Computed values

clean NiAl(110) surface, Nb atom (bonded to 5 Cl, and to Ni of the surface) of intact adsorbed NbCl5, adsorption density 1.08 nm⁻² by r2SCAN ΔSCF on r2SCAN+rVV10 geometries (remark: its lab check passed, but had no case like this; its calibration, in a metal, may not carry over; about the mean of a spin-split line; less sure for a transition metal in a compound) -> core-level Nb 3d5/2 binding energy (from the Fermi level, calibrated to one measured line) 204.00 eV